Computed values

| Compound | Space group | System | Functional | Remark | Result |
|---|---|---|---|---|---|
| monoclinic HfO2 | - | hafnium-site yttrium paired with hafnium-site titanium (Y_{Hf}–Ti_{Hf}), charge 0, spin 1/2, about C1 symmetry, nucleus: O with 3 Hf at 2.16 to 2.19 Å and 1 O at 2.26 Å, with the most spin | r2SCAN on HSE06 geometries | a lower, rearranged state exists; in a test radical the isotropic part was over 25% off the all-electron value | Fermi contact hyperfine coupling a_iso of ¹⁷O -89.5 MHz; electron–nuclear dipolar coupling constant T for ¹⁷O (A∥ = A_iso + 2T) -96.1 MHz |
| baddeleyite (ZrO2) | - | oxygen self-interstitial paired with zirconium-site titanium (O_{i}–Ti_{Zr}), charge +1, spin 1/2, about C1 symmetry, nucleus: O with 3 Zr at 2.05 to 2.15 Å and 1 O at 2.36 Å, 2.36 Å from the atom with the most spin | DD-PBE0 on HSE06 geometries | - | Fermi contact hyperfine coupling a_iso of ¹⁷O -18.5 MHz; electron–nuclear dipolar coupling constant T for ¹⁷O (A∥ = A_iso + 2T) -13.9 MHz; CQ(¹⁷O) 0.92 MHz; spin density integrated over the atom's Voronoi cell 0.080 electrons |
| alpha-Al2O3 | R-3c | F on O's site next to Ga on Al's site, charge 0, spin 1/2, about C1 symmetry, nucleus: O with 3 Al at 1.82 to 1.94 Å and 1 Ga at 2.21 Å, 2.21 Å from the atom with the most spin | HSE | this charge is never the stable one | Fermi contact hyperfine coupling a_iso of ¹⁷O -56.8 MHz; electron–nuclear dipolar coupling constant T for ¹⁷O (A∥ = A_iso + 2T) -8.13 MHz; CQ(¹⁷O) 2.52 MHz; EFG asymmetry parameter η 0.63; spin density integrated over the atom's Voronoi cell 0.054 electrons; net s-electron spin within the atom's projector augmented-wave sphere 0.006 electrons |
| β-Ga2O3 | - | gallium-site zinc paired with gallium-site germanium (Zn_{Ga}–Ge_{Ga}), charge +1, spin 1/2, on the Ga site with 4 O at a mean 1.84 Å and the Ga site with 4 O at a mean 1.84 Å, about C1 symmetry, nucleus: O with 3 Ga at 1.87 to 2.02 Å, 2.41 Å from the atom with the most spin | PBEsol on HSE06 geometries | - | Fermi contact hyperfine coupling a_iso of ¹⁷O -33.4 MHz; electron–nuclear dipolar coupling constant T for ¹⁷O (A∥ = A_iso + 2T) -39.7 MHz; CQ(¹⁷O) 1.24 MHz; spin density integrated over the atom's Voronoi cell 0.250 electrons |